Calculated properties

Crystal & Symmetry & Functional & Result \\
\hline
MgPtF$_6$ & R-3 & DFT (r2SCAN) & largest phonon frequency in the Brillouin zone 669 cm⁻¹; maximum longitudinal phonon frequency at the Gamma point 669 cm⁻¹; phonon band center 322 cm⁻¹; Debye temperature θ$_D$ from the average phonon frequency 618 K; largest phonon band gap 151 cm⁻¹; zero-point energy correction 59.9 meV per atom \\
CdZnSe2 & R3m & r²SCAN+rVV10 & largest phonon frequency in the Brillouin zone 240 cm⁻¹; maximum longitudinal phonon frequency at the Gamma point 240 cm⁻¹; phonon band center 138 cm⁻¹; Debye temperature θ$_D$ from the average phonon frequency 264 K; largest phonon band gap 0 cm⁻¹; zero-point energy correction 25.6 meV per atom \\
orthorhombic gadolinium aluminate & - & DFT (r2SCAN) & largest phonon frequency in the Brillouin zone 747 cm⁻¹; phonon band center 390 cm⁻¹; Debye temperature θ$_D$ from the average phonon frequency 748 K; largest phonon band gap 24 cm⁻¹; zero-point energy correction 72.5 meV per atom; constant-volume specific heat capacity at 298 K 0.394 kJ/(kg K) \\
Na$_2$CuSbS$_3$ & P2$_1$/c & DFT (r2SCAN) & largest phonon frequency in the Brillouin zone 361 cm⁻¹; maximum longitudinal phonon frequency at the Gamma point 361 cm⁻¹; phonon band center 166 cm⁻¹; Debye temperature θ$_D$ from the average phonon frequency 319 K; largest phonon band gap 45 cm⁻¹; zero-point energy correction 30.9 meV per atom \\